Calculated properties

crystal, space group, case, method, remark, result
hafnon (HfSiO4), -, "Cu_Hf defect, charge 0, spin 3/2, about Cs symmetry, nucleus: Cu with 6 O at 1.98 to 2.18 Å, part of the defect and with the most spin", HSE06, "a lower, rearranged state exists; the ground state is unsure", net spin on the atom (in its Voronoi cell) 1.083 electrons; net s spin on the atom (in its PAW sphere) -0.006 electrons; net p spin on the atom (in its PAW sphere) -0.007 electrons; net d spin on the atom (in its PAW sphere) 1.099 electrons
wurtzite ZnO, "P6_3mc, no. 186", "Ce_Zn defect, in the q = +2 charge state", GGA-PBEsol, -, on-site force constant of Ce (softest direction) 13.6 eV/Å²; on-site force constant of Ce (intermediate direction) 19.9 eV/Å²; on-site force constant of Ce (stiffest direction) 19.9 eV/Å²